First-principles data

Calculations on Fm-3m YSb(100) on Fm-3m SrS(100), fit 2 with r2SCAN+rVV10 yield a shortest distance across of 2.83 Å and an interface dipole of 0.777 eV.